Computed values

| crystal | system | method | remark | result |
|---|---|---|---|---|
| 3-monolayer WS₂ film with AbA–BcB–CaC stacking order | stacking listed bottom to top, anions in uppercase | rev-vdW-DF2 | not checked against measurements | valence band maximum relative to the vacuum above -5.485 eV; conduction band minimum relative to the vacuum above -4.275 eV |
| V_O–2H complex near the interface of a-HfO₂ on a-InGaZn₄O₇ | 2.7 Å deep in a-InGaZn₄O₇, measured from interface 1 | DFT-HSE06 | one site in one model; includes a wider rearrangement of the stack; a lower structure may be missing; the passivant doesn't stay bonded at the defect; not checked against measurements | binding energy (positive if bound) relative to 2 separate atoms of interstitial H 5.8 Å into the amorphous InGaZn4O7 (Fermi level at the VBM of amorphous InGaZn4O7) 0.98 eV; binding energy (positive if bound) relative to 2 separate atoms of interstitial H 5.8 Å into the amorphous InGaZn4O7 (Fermi level at the CBM of amorphous InGaZn4O7) 0.98 eV |